Calculations on hexagonal Co₆ZnGaSn₄ (No. 191) with MACE-MPA-0 (machine-learned potential) yield a lowest ω_opt(Γ) (< 0 if imaginary) of 37.86 cm-1. Calculations on orthorhombic ZrTiPbN₂ (No. 63) (on the lattice of ZrTiPbO2) with SevenNet-l3i5 (machine-learned potential) (remark: doubtful: it relaxed to a cell whose proportions differ from the given one's by over 8%) yield a lowest ω_opt(Γ) (< 0 if imaginary) of -103.7 cm-1. With rVV10, we obtain for rhombohedral As₂Te₃ (+1.6% biaxial strain in the (0001) plane) a lowest ω_opt(Γ) (< 0 if imaginary) of -59.22 cm-1. With DFT-r2SCAN, we obtain for orthorhombic Mo₂In₃Sb (No. 42) a lowest ω_opt(Γ) (< 0 if imaginary) of 86.06 cm-1. Calculations on In5AlAs2Sb4 (P3m1) (-2% biaxial strain in the (0001) plane) with DFT-PBEsol yield a lowest ω_opt(Γ) (< 0 if imaginary) of 22.59 cm-1. With DFT-PBEsol, we obtain for LiZnP (F-43m) a lowest ω_opt(Γ) (< 0 if imaginary) of 236.0 cm-1, a directionally averaged lattice thermal conductivity κL at room temperature of 10.15 W m-1 K-1 and an average lattice thermal conductivity of the isotopically pure crystal at room temperature of 10.38 W m-1 K-1. With DFT-PBEsol, we obtain for LaAuSe2 (Pnnm) a lowest ω_opt(Γ) (< 0 if imaginary) of 11.49 cm-1, a ⟨ε∞⟩ of 9.110 and a direction-averaged n(0) of 3.018. With MACE-MPA-0 (machine-learned potential), we obtain for trigonal Rb₂SnH₆ (No. 164) (on the lattice of K2SnH6) a lowest ω_opt(Γ) (< 0 if imaginary) of 73.78 cm-1. Calculations on trigonal Zr₃SeTe₅ (No. 156) (+1.6% biaxial strain in the (0001) plane) with rVV10 yield a lowest ω_opt(Γ) (< 0 if imaginary) of 20.40 cm-1. With DFT-PBEsol, we obtain for CoPdCu2N (P4/mmm) (-4.5% biaxial strain in the (001) plane, other dimensions held) a lowest ω_opt(Γ) (< 0 if imaginary) of 151.0 cm-1. Calculations on Zn5STe4 (I-4) with DFT (LDA) yield a lowest ω_opt(Γ) (< 0 if imaginary) of 67.32 cm-1. With DFT-r2SCAN, we obtain for orthorhombic VPt (No. 65) a lowest ω_opt(Γ) (< 0 if imaginary) of -45.40 cm-1.